{"compound": "AlScMgSe₄", "space_group": "Imma", "system": "neutral Se vacancy", "method": "DFT-r2SCAN", "change of the net moment by a vacancy [μB]": 0.00}
{"compound": "Ag₃SiO₄", "space_group": "C2/c", "system": "neutral O vacancy", "method": "DFT-r2SCAN", "change of the net moment by a vacancy [μB]": 0.63}
{"compound": "WZr₁₅O₉N₁₆", "space_group": "R3", "system": "neutral N vacancy", "method": "DFT-r2SCAN", "change of the net moment by a vacancy [μB]": 3}
{"compound": "Na2Ba3HgPo2Te2", "space_group": "R-3m", "system": "neutral Te vacancy", "method": "r2SCAN+rVV10", "change of the net moment by a vacancy [μB]": 0.00}